DFT results

amorphous SiO₂ film surface with an areal OH density of 4.1/nm², reaction O-[C2H6ClSi]* + Ru(EtCp)2 → O-Ru(EtCp)* + [C2H6ClSi]EtCp (Ru(EtCp)2 = bis(ethylcyclopentadienyl)ruthenium) at a full inhibitor layer of dichlorodimethylsilane (bound by SiMe2Cl2 + H* → SiC2H6Cl* + HCl; 2.8 per nm²), 1.45 nm² cell, gas at 10 Pa; transition-state theory on optB88-vdW//r2SCAN+rVV10 (remark: not checked against measurements; from a constrained structure, not a true saddle; one patch of a glass that a learned potential made; the final products' energy is unknown; the slab has a lower form; with estimated vibrations); lg(r_net / s⁻¹) per site, competing pathways excluded, T = 150 °C -51.3; lg(r_net / s⁻¹) per site, competing pathways excluded, T = 250 °C -42.1; lg(r_net / s⁻¹) per site, competing pathways excluded, T = 350 °C -35.9